DFT results

According to r2SCAN+D4, GeAsS [#164] has a density of 4.63 g/cm³ and a states at Fermi level of 0.019 per eV per atom.
At the DFT (r2SCAN) level, TaVOs [#107] shows a bulk modulus of 273 GPa.
According to DFT-PBEsol, AgLaO₂ [#166] has a net moment of 0.00 μB/atom.
At the r2SCAN+U level, FeAmO₃ [#62] shows an energy of formation of -2.54 eV/atom.
At the DFT (r2SCAN) level, titanium(III) phosphide [#194] (no spin) shows an energy of formation of -1.31 eV/atom. Experimentally, TiP (hexagonal, P63/mmc) has a formation enthalpy of -283 kJ/mol, or -1.47 eV/atom (298 K).
At the DFT (r2SCAN) level, NpTc2 [R-3m] shows a density of 13.24 g/cm³, an energy above competing phases of 33 meV/atom, a cohesive energy of 5.65 eV/atom and a states at Fermi level of 1.46 per eV per atom.
According to hybrid DFT (HSE06), RbSc₂SbS₅ [#12] has a theoretical band gap of 2.10 eV.
According to DFT (r2SCAN), InO(OH) [Pmn21] has a density of 6.12 g/cm³ and an energy above competing phases of -3 meV/atom. When it is measured, the density is 6.25 g/cm³ (X-ray density).
According to RPBE against the same mixture, YAc₃Te₆ [#167] (compare: mixture) has an energy in RPBE above the mixture of its competing phases of 53 meV per atom.
According to DFT (r2SCAN), DyAsTe [#62] has an energy of formation of -1.36 eV/atom.
At the r2SCAN+U level, MnSn₂F₆ [#84] shows an energy of formation of -2.53 eV/atom.
At the DFT (r2SCAN) level, NaZn₄Sb₃ [#194] shows a density of 5.44 g/cm³, an energy above competing phases of 9 meV/atom, a cohesive energy of 2.01 eV/atom and a states at Fermi level of 0.04 per eV per atom.